Simulation summary

r²SCAN run on AlCTi2 [No. 194], interstitial Co (Co_{i}) diffusion finished: net atomic charge of Co from Bader analysis, lowest-energy state = -2.72 e, μ(Co) in the lowest-energy state = 1.24 μ_B, relaxation volume Ω_rel of the lowest-energy state = 7.5 Å3, nearest cobalt-aluminum separation in the lowest-energy state = 2.24 Å, nearest cobalt-titanium separation in the lowest-energy state = 2.60 Å
r²SCAN run on Cu [Fm-3m], Co on Cu's site finished: Bader charge on Co = 0.20 e, Co site moment, m(Co) = 1.83 μ_B, Ω_rel = 0.5 Å3, shortest Co-Cu interatomic distance = 2.53 Å
r²SCAN+rVV10 run on one cobalt atom on an unsupported, defect-free monolayer of 1T-TiS2, as adsorbed finished: Bader charge on the Co atom = 0.65 e, nearest-neighbour Co–S distance = 2.16 Å, nearest-neighbour Co–Ti distance = 2.77 Å
r²SCAN run on Mo2N [No. 141], interstitial Co (Co_{i}) diffusion finished: net Bader charge of the Co atom in the transition state = -0.10 e, m_Co at the TS = 0.0 μ_B, V_rel (saddle point) = 14.4 Å3, shortest Co–N separation in the transition-state geometry = 2.00 Å, shortest Co–Mo separation in the transition-state geometry = 2.13 Å
r²SCAN on r²SCAN+rVV10 geometries run on bare (0001)-oriented cobalt surface, surface Co atom (bonded to 9 Co, and to O of the adsorbate; 0.2 Å above the adsorbate-free surface's top heavy atom; one of 6 alike) beside reacted MeSO3H (split into CH3O2S (on Co) and OH (on Co)), coverage = 1.19/nm2 (remark: other products may be lower) finished: net Bader charge of the cobalt atom in the ground state = 0.20 e, Bader atomic charge q(Co) in the core-hole final state, hole charge counted = 0.08 e, on-site spin magnetic moment μs of Co (ground state, no core hole) = 1.93 μ_B, Co local magnetic moment (spin part, with core hole) = 0.59 μ_B, spread of initial-state Co 2p3/2 binding-energy shifts over like sites (maximum minus minimum) = 0.10 eV
r²SCAN on r²SCAN+rVV10 geometries run on Si-terminated bare CoSi2(111) surface (outermost trilayer Si-Co-Si), surface Co atom (bonded to 7 Si, and to S of the adsorbate; 0.5 Å below the adsorbate-free surface's top heavy atom) beside intact adsorbed thiophene, coverage = 0.91/nm2 finished: net Bader charge of the cobalt atom in the ground state = -0.86 e, Bader atomic charge q(Co) in the core-hole final state, hole charge counted = -0.63 e
r²SCAN run on AlNTi2 [No. 194], interstitial Co (Co_{i}) finished: Bader charge on Co = -3.06 e, Co site moment, m(Co) = 0.69 μ_B, Ω_rel = 8.2 Å3, shortest Co-Al interatomic distance = 2.18 Å, shortest Co-Ti interatomic distance = 2.58 Å
r²SCAN run on one additional Co atom in an amorphous borosilicate network with four B atoms per 15 Si atoms, q = +1, cell-to-cell mean (remark: the glass is a bond-switching model) finished: QTAIM charge of Co at the start of migration = 0.80 e, total magnetic moment in the initial state of migration = 2 μ_B, nearest-neighbor distance of Co in the initial state of migration = 1.98 Å, strain energy of the amorphous host at the initial state of the hop = 0.56 eV
r²SCAN run on Si2W [No. 139], interstitial Co (Co_{i}) diffusion finished: net atomic charge of Co from Bader analysis, lowest-energy state = -2.51 e, μ(Co) in the lowest-energy state = 0.0 μ_B, relaxation volume Ω_rel of the lowest-energy state = 15.9 Å3, nearest cobalt-silicon separation in the lowest-energy state = 2.03 Å, nearest cobalt-tungsten separation in the lowest-energy state = 2.60 Å
r²SCAN run on MoP [No. 187], vacancy-assisted Co migration, substituting for P, as a complex with a vacant P site finished: net atomic charge of Co from Bader analysis, lowest-energy state = -0.12 e, μ(Co) in the lowest-energy state = 1.86 μ_B, relaxation volume Ω_rel of the lowest-energy state = -4.4 Å3, nearest cobalt-molybdenum separation in the lowest-energy state = 2.49 Å, nearest cobalt-phosphorus separation in the lowest-energy state = 3.10 Å
r²SCAN+rVV10 run on one Co atom on a perfect, vacancy-free 1H-MoSe2 ML sheet (freestanding), as adsorbed finished: Bader charge on the Co atom = 0.39 e, μ_Co (Hirshfeld) = 1.28 μ_B, spin moment of the whole cell (N↑ − N↓) = 1 μ_B, nearest-neighbour Co–Se distance = 2.21 Å, nearest-neighbour Co–Mo distance = 2.58 Å
r²SCAN run on CTa [No. 225], interstitial Co (Co_{i}) finished: Bader charge on Co = 0.04 e, Co site moment, m(Co) = 0.0 μ_B, Ω_rel = 14.8 Å3, shortest Co-C interatomic distance = 1.94 Å, shortest Co-Ta interatomic distance = 2.26 Å
r²SCAN run on C2SiTi3 [No. 194], interstitial Co (Co_{i}) diffusion finished: net Bader charge of the Co atom in the transition state = -1.04 e, m_Co at the TS = 0.0 μ_B, V_rel (saddle point) = 8.7 Å3, shortest Co–Si separation in the transition-state geometry = 2.15 Å, shortest Co–Ti separation in the transition-state geometry = 2.35 Å
r²SCAN run on added Co atom in a-GeSe2, net charge +1, mean of per-cell minimum-energy sites (remark: a learned potential made the glass; the guest binds to a flaw of the glass in some cells) finished: Bader charge on the Co atom = 0.55 e, spin moment of the whole cell (N↑ − N↓) = 2 μ_B
r²SCAN on r²SCAN+rVV10 geometries run on bare (111)-oriented rhodium surface, Co atom (in C2CoNO3; bonded to N and 2 C, and to 3 Rh of the surface) of reacted Co(CO)3(NO) (split into C2CoNO3 (on Rh) and CO (on Rh)), coverage = 1.01/nm2 (remark: other products may be lower) finished: net Bader charge of the cobalt atom in the ground state = 0.59 e, Bader atomic charge q(Co) in the core-hole final state, hole charge counted = 0.43 e, Bader electrons gained by the adsorbate upon core-hole creation (overestimates the charge transfer) = 0.97
r²SCAN run on RuTi [No. 221], vacancy-assisted Co migration, substituting for Ti, as a complex with a vacant Ti site finished: net Bader charge of the Co atom in the transition state = 0.16 e, m_Co at the TS = 2.18 μ_B, V_rel (saddle point) = -3.9 Å3, shortest Co–Ru separation in the transition-state geometry = 2.67 Å, shortest Co–Ti separation in the transition-state geometry = 2.94 Å
r²SCAN run on W2C [P-31m], Co on W's site finished: Bader charge on Co = 0.39 e, Co site moment, m(Co) = 1.47 μ_B, Ω_rel = -2.9 Å3, shortest Co-C interatomic distance = 2.05 Å
r²SCAN run on W [No. 223], Co at a substitutional site (CoW), energetically preferred site among the inequivalent ones finished: Bader charge on Co = -0.43 e, Co site moment, m(Co) = 1.56 μ_B, Ω_rel = -5.6 Å3, shortest Co-W interatomic distance = 2.78 Å
r²SCAN run on Nb4N3 [I4/mmm], Co migration by the interstitial mechanism finished: net atomic charge of Co from Bader analysis, lowest-energy state = -1.24 e, μ(Co) in the lowest-energy state = 0.0 μ_B, relaxation volume Ω_rel of the lowest-energy state = 10.3 Å3, nearest cobalt-niobium separation in the lowest-energy state = 2.22 Å
r²SCAN run on single Co impurity in OSG (SiCOH) with a CH3/Si ratio of 1, q = +1, cell-to-cell mean (remark: the glass is a bond-switching model; a saddle is unconfirmed) finished: Bader charge of cobalt (Co) at the saddle point of the diffusion hop = 0.80 e, transition-state total magnetic moment for migration = 2 μ_B, NN distance of Co (migration transition state, TS) = 1.76 Å, strain energy of the amorphous host at the migration saddle point = 0.79 eV
r²SCAN on r²SCAN+rVV10 geometries run on bare Si(100) slab with p(2×2) dimer buckling, Co atom (bonded to 3 C and N, and to Si of the surface) of intact adsorbed Co(CO)3(NO), coverage = 0.85/nm2 finished: net Bader charge of the cobalt atom in the ground state = 0.58 e, Bader atomic charge q(Co) in the core-hole final state, hole charge counted = 0.42 e, Bader electrons gained by the adsorbate upon core-hole creation (overestimates the charge transfer) = 0.60
r²SCAN+rVV10 run on Co adatom on a free-standing 1H-MoTe2 monolayer containing a single top-layer Te vacancy, adsorption site on approach from below finished: Bader charge on the Co atom = 0.39 e, μ_Co (Hirshfeld) = 1.89 μ_B, spin moment of the whole cell (N↑ − N↓) = 3 μ_B, nearest-neighbour Co–Te distance = 2.56 Å
r²SCAN+rVV10 run on isolated Co atom on a suspended pristine InSe monolayer, as adsorbed finished: Bader charge on the Co atom = 0.24 e, μ_Co (Hirshfeld) = 1.34 μ_B, spin moment of the whole cell (N↑ − N↓) = 1 μ_B, nearest-neighbour Co–Se distance = 2.34 Å, nearest-neighbour Co–In distance = 2.50 Å
r²SCAN run on added Co atom in a-HfO2, net charge +2, mean of per-cell minimum-energy sites (remark: a learned potential made the glass) finished: Bader charge on the Co atom = 1.31 e, spin moment of the whole cell (N↑ − N↓) = 3 μ_B
r²SCAN run on Ta [No. 229], interstitial Co (Co_{i}) diffusion finished: net atomic charge of Co from Bader analysis, lowest-energy state = -1.32 e, μ(Co) in the lowest-energy state = 0.0 μ_B, relaxation volume Ω_rel of the lowest-energy state = 16.3 Å3, nearest cobalt-tantalum separation in the lowest-energy state = 2.19 Å
r²SCAN run on WC [P-6m2], Co migration by the vacancy mechanism, on C's site, paired with a vacancy of C finished: net atomic charge of Co from Bader analysis, lowest-energy state = -0.85 e, μ(Co) in the lowest-energy state = 0.0 μ_B, relaxation volume Ω_rel of the lowest-energy state = 7.8 Å3, nearest cobalt-carbon separation in the lowest-energy state = 2.04 Å, nearest cobalt-tungsten separation in the lowest-energy state = 2.19 Å
r²SCAN+rVV10 run on one Co atom on free-standing monolayer 1H-WSe2 with two neighbouring Se vacancies in the upper face, where it lands from below finished: Bader charge on the Co atom = 0.50 e, μ_Co (Hirshfeld) = 1.72 μ_B, spin moment of the whole cell (N↑ − N↓) = 1 μ_B, nearest-neighbour Co–Se distance = 2.27 Å, nearest-neighbour Co–W distance = 2.65 Å
r²SCAN run on interstitial Co impurity in hydrogenated silicon nitride dielectric (amorphous SiN:H, [H] = 20 at.%), net charge +2, mean of per-cell minimum-energy sites (remark: the glass is a bond-switching model; the guest binds to a flaw of the glass in some cells) finished: Bader charge on the Co atom = 1.08 e, spin moment of the whole cell (N↑ − N↓) = 2.5 μ_B
r²SCAN run on an extra Co atom in amorphous Si3N4, charge +3, mean over cells' lowest sites (remark: a learned potential made the glass; charge or spin leaves the guest in some cells; the guest binds to a flaw of the glass in some cells; an electronic state is unsure) finished: Bader charge on the Co atom = 1.21 e, spin moment of the whole cell (N↑ − N↓) = 2 μ_B
r²SCAN+rVV10 run on single Co atom on suspended single-layer 1T-PtS2 with one V_S in the top face, in its adsorbed configuration, reached from the upper face finished: Bader charge on the Co atom = 0.60 e, μ_Co (Hirshfeld) = 1.82 μ_B, spin moment of the whole cell (N↑ − N↓) = 1 μ_B, nearest-neighbour Co–Pt distance = 2.40 Å
r²SCAN run on extra cobalt atom in fluorosilicate glass (SiOF) with F content of 7%, q = +1, cell-to-cell mean (remark: the glass is a bond-switching model) finished: Bader charge of cobalt (Co) at the saddle point of the diffusion hop = 0.83 e, transition-state total magnetic moment for migration = 2 μ_B, NN distance of Co (migration transition state, TS) = 2.06 Å, strain energy of the amorphous host at the migration saddle point = 0.55 eV
r²SCAN run on Co interstitial in amorphous SiOCN with an H content of 11%, q = 0, cell-to-cell mean (remark: the glass is a bond-switching model) finished: QTAIM charge of Co at the start of migration = 0.23 e, total magnetic moment in the initial state of migration = 1 μ_B, nearest-neighbor distance of Co in the initial state of migration = 1.92 Å, strain energy of the amorphous host at the initial state of the hop = 2.14 eV